| Formula | System | Method | Remark | Result |
|---|---|---|---|---|
| a shorted capacitor of wurtzite Al0.67Sc0.33N (0001) between Pt(111) electrodes | 8 cation planes thick, ordered alloy with zigzag chains of the rarer cation, fcc Pt strained to fit the film, abrupt single-domain model, with Nb in place of the metal of the electrode's first plane at its top interface, polarized away from the top interface | spin-polarized r²SCAN+rVV10 on geometries relaxed without spin | the same calculation in HSE06 missed its lab check; an electrode reconstructed | electron barrier (interface that the polarization points away from) 0.83 eV; electron barrier (interface that the polarization points toward) 2.28 eV; hole barrier (interface that the polarization points away from) 2.57 eV; hole barrier (interface that the polarization points toward) 1.12 eV |
| AlH(CH₃)₂* → AlH(CH₃)* + CH₃* on Al-terminated Al₃Ti(110) with 3.6 N(CH₃)₂ nm⁻² preadsorbed | 1.4 nm² cell | harmonic transition-state theory on rev-vdW-DF2 | this method missed its lab check on clean surfaces' barriers; the layer rearranges into a higher form than its reference, and a lower one may exist; the saddle has no imaginary mode on a rigid slab | log10 of the backward rate constant in s⁻¹ (300 °C, per site at unit coverages) 7.5 |